Simulation summary

Cu1 H1 Li1 (space group #123) | BEEF-vdW | ρλ figure of merit for basal-plane transport: 8.671 10⁻¹⁶ Ω m² | ρ0 × λ (∥ c): 10.78 10⁻¹⁶ Ω m²
As4 Li6 Lu1 Y1 (space group #12), +3% biaxial strain in the (100) plane | TASK | calculated Eg: 1.06 eV